Formula & Space group & Functional & Remark & Energy of mixing ΔE$_{mix}$ (reference states: TiNb$_{5}$Co$_{6}$ and TiNb$_{5}$Ni$_{6}$, both in space group Immm) [meV/atom] \\
\hline
Co$_{3}$Nb$_{5}$Ni$_{3}$Ti & Imm2, #44 & BEEF-vdW & doubtful: it includes the strain energy of another functional's geometry & 7.002 \\